crystal & space group & functional & average second-order on-site IFC of Zn atoms [N/m] & average second-order on-site IFC of Pd atoms [N/m] & average second-order on-site IFC of F atoms [N/m] \\
\hline
ZnPdF6 & R-3 & DFT (r2SCAN) & 165 & 753 & 151 \\